Simulation summary

We ran DFT-PBE on RuIr(110) surface (P4/mmm, #123) (7.6 Å thick layer) and found that its density of states within about 0.2 eV of the Fermi level is 1.249 states/eV per atom.

When D022 VNi₃(100) surface (3.5 Å thick layer) is calculated with DFT-r2SCAN, the density of states within about 0.2 eV of the Fermi level is 1.426 states/eV per atom.

When Ti₂MoSi₆ (C222, #21) is calculated with DFT-PBE, the density of states within about 0.2 eV of the Fermi level is 0.294 states/eV per atom.

When a 2D slab of PbSi₄C₄Sn (R3m, #160) (2 monolayers) is calculated with DFT-PBE, the density of states within about 0.2 eV of the Fermi level is 0.153 states/eV per atom.

We ran r2SCAN+D3(BJ)+SOC on B2 RuAl(110) surface (8.5 Å thick layer) and found that its density of states within about 0.2 eV of the Fermi level is 0.816 states/eV per atom.

When the (001) surface of CdIn2 (C2/m) (7.6 Å film) is calculated with DFT-PBE (remark: doubtful), the density of states within about 0.2 eV of the Fermi level is 0.640 states/eV per atom.

We ran DFT-PBEsol on MoGeSi (Fdd2, #43) and found that its density of states within about 0.2 eV of the Fermi level is 0.298 states/eV per atom.

When Rh₂SiGe(010) surface (Pmc2₁, #26) (12.9 Å thick layer) is calculated with DFT (LDA), the density of states within about 0.2 eV of the Fermi level is 0.344 states/eV per atom.

When a (010) film of PtNiSi2 (about 12 Å thick (on the ordered crystal's own axes), with Co for the outermost Pt) is calculated with DFT-r2SCAN, the density of states within about 0.2 eV of the Fermi level is 0.376 states/eV per atom.

When the (0001) surface of Mo2P2O (R-3m) (6.2 Å film) is calculated with DFT (LDA), the density of states within about 0.2 eV of the Fermi level is 0.960 states/eV per atom.

We ran DFT-PBEsol on Ni₂AuSn(110) surface (Fm3̄m, #225) (6.5 Å thick layer) and found that its density of states within about 0.2 eV of the Fermi level is 0.622 states/eV per atom.

When Ni₂In₃(101̄0) surface (P3̄m1, #164) (3.8 Å thick layer) is calculated with DFT-PBE, the density of states within about 0.2 eV of the Fermi level is 0.895 states/eV per atom.

We ran DFT-PBE on CoCuSi₂ (Pmn2₁, #31) and found that its density of states within about 0.2 eV of the Fermi level is 0.351 states/eV per atom.

When HfTiB₂ (Pmn2₁, #31) is calculated with DFT-PBE, the density of states within about 0.2 eV of the Fermi level is 0.504 states/eV per atom.

We ran DFT (LDA) on a 2D slab of monoclinic MoTe₂ (2 monolayers) and found that its density of states within about 0.2 eV of the Fermi level is 0.324 states/eV per atom.

When beta-LiAl(110) surface (11.2 Å thick layer) is calculated with DFT (LDA), the density of states within about 0.2 eV of the Fermi level is 0.241 states/eV per atom.